With DFT-r2SCAN, we obtain for the (001) surface of Pt3Ga (I4/mcm) (ending in PtGa over 2 Pt) a work function of 4.8 eV.

With DFT-r2SCAN, we obtain for a (100)-oriented surface of Ta₂As (Pnnm) (terminated by TaAs over Ta) a work function of 4.1 eV.

Calculations on a (100)-oriented surface of ordered AgTe₀.₅Se₁.₅ (Cc) (terminated by Te₀.₅Se₀.₅ (out of Ag₂TeSe₃) over Ag₂TeSe₃) with r2SCAN+rVV10 yield a work function of 5.0 eV.

Calculations on a (001)-oriented surface of SrPd₂P₂ (I4/mmm) (terminated by a half-occupied layer of P over 2 Pd) with DFT-r2SCAN yield a work function of 4.7 eV.

With DFT-r2SCAN, we obtain for a (101̄1)-oriented surface of Sc₄PdAgZn₂ (R3̄m) (terminated by Ag over Sc) a work function of 3.6 eV.

Calculations on a (100)-oriented surface of Ca₃YV₄O₁₂ (Pm) (terminated by 2 O over O, CaYV₂, O, 2 O, 2 O and O) with DFT-r2SCAN yield a work function of 3.5 eV.

Calculations on a (100)-oriented surface of ScZn₁₂ (I4/mmm) (terminated by Zn over Zn and 4 Zn) with DFT-r2SCAN yield a work function of 4.3 eV.

With DFT-r2SCAN, we obtain for a (101̄0)-oriented surface of NbFeB (P6̄2m) (terminated by Fe over NbFeB) a work function of 4.1 eV.

Calculations on a (001)-oriented surface of Ga₂VO₄ (Imma) (terminated by Ga₂O₄ over Ga) with DFT-r2SCAN yield a work function of 4.0 eV.

With r2SCAN+rVV10, we obtain for a (112̄)-oriented surface of La₆SiSe₃S₂ (C2/m) (terminated by La₆SiSe₃S₂ over La₆SiSe₃S₂) a work function of 2.5 eV.

Calculations on the (211) surface of YWB4 (Pbam) (ending in YWB4 over YWB4) with DFT-r2SCAN yield a work function of 4.0 eV.

With DFT-r2SCAN, we obtain for a (110)-oriented surface of Nb₆O (C2/m) (terminated by a half-occupied layer of Nb over O) a work function of 3.6 eV.